[r2SCAN+rVV10] a single Fe adatom on Au(100): minimum adatom–Au distance at the TS of the lowest-barrier hop = 2.46 Å, height h at the TS of the most favorable hop, above the top atom of the clean surface = 1.83 Å, net atomic charge from Bader analysis at the saddle of the easiest hop = 0.63 e, magnitude of the Hirshfeld atomic spin population N↑ − N↓ of the adatom at the easiest hop's saddle point = 3.58 μB